[r²SCAN] La2RhPt (P21/m): Re εr at 633 nm wavelength = 6.3, imaginary relative permittivity (2nk) at 633 nm = 24